Calculated properties

SiH2OCH(CH2N(CH3)2)(CH3) adsorbed on Ni/Si-terminated NiSi(010) (axes b < a < c) was studied in r2SCAN+rVV10//rev-vdW-DF2 (remark: the same calculation in rev-vdW-DF2 missed its lab check), where its formation energy with respect to gaseous CH4, NH3, H2O, SiH4 and H2 equals 1.99 eV.

Within rev-vdW-DF2, SiH3 adsorbed on Ru(0001) precovered with 11.8 Si per nm² (1.02 nm² cell) (remark: this method missed its lab check on clean surfaces; the surface itself rearranges; the layer rearranges into a lower form than its reference) is found to have a ΔE_form (ref. SiH4(g) and H2(g)) of -0.99 eV and a ΔE_ads relative to the clean surface (positive = weaker adsorption) of 1.61 eV.

Ni(CH3NC(CH3)NCH2)(Me-amd) adsorbed on Al/Ni-terminated NiAl(110) (Me-amd: N,N'-dimethylacetamidinate) was studied in rev-vdW-DF2 (remark: this method missed its lab check), where its E_f (vs. Ni(s), CH4(g), NH3(g), H2(g)) equals 7.73 eV.

Within HSE06 (relaxed in HSE06), interstitial oxygen in low-density amorphous InGaZnO4 (5.53 g/cm³) (at a site where it rests at charge 0 as a peroxide ion, with O bonded to Zn at 2.00 Å, Ga at 2.05 Å, In at 2.38 Å, and O bonded to Zn at 1.97 Å, Zn at 2.11 Å, Fermi level at the conduction band minimum, against ½O2) (remark: a learned potential made the glass; not checked against measurements, and a related check on crystals missed; one site in one model; includes a lasting rearrangement of the glass) is found to have a formation energy in charge state -2 of -1.20 eV.